| Formula | System | Functional | Remark | Ground-state Bader charge of O [e] | Bader charge on O in the core-hole state, including the charge of the hole [e] |
|---|---|---|---|---|---|
| dehydrated amorphous SiO₂ with strained, exposed Si sites and 1.4 free OH/nm² | surface O atom (bonded to Si, and to W of the adsorbate; 0.8 Å below the adsorbate-free surface's top heavy atom) beside reacted WF6 (split into F5W (on O) and F (on Si)), adsorbate coverage of 0.69 per nm² | r2SCAN on r2SCAN+rVV10 geometries | one small patch, and a learned potential made the glass; the surface is metastable, as it has a lower form; other products may be lower | -1.26 | -0.77 |